Simulation summary

1. Cd2Hg4Se5S (No. 1): HSE06 (remark: doubtful: it includes the strain energy of another functional's geometry) E_mix (ref. CdHg2Se3 and CdHg2S3, both Cc) 3.461 meV/atom